Simulation summary

Cu<sub>6</sub>MgOF<sub>11</sub> (P1) by DFT-r2SCAN → saturation magnetization 0.16 T, spin polarization at the Fermi level -100 %
La<sub>4</sub>MgZn<sub>2</sub> (R-3m) by DFT-r2SCAN → saturation magnetization 0.022 T, spin polarization at the Fermi level 0.0 %